Computed values

When RuCo(10-10) [P-3m1, trigonal] (slab thickness = 6.9 Å) is calculated with DFT (PBE), the surface formation energy is 2.41 J/m^2.
We ran r2SCAN meta-GGA on the (11-20) surface of GaAlNAs [P3m1] (5.4 Å film) and found that its theoretical minimum vertical band gap is 1.149 eV.
When Sb2SeSTe [P2/m, monoclinic] is calculated with PET-MAD-S 1.6+D3(BJ) (machine-learned potential), the atomic volume is 27.9 A^3/atom.
When Na4MgAu [I422] is calculated with DFT (PBEsol), the D(E) averaged from about 0.4 eV below to about 0.4 eV above EF is 0.384 states/eV per atom.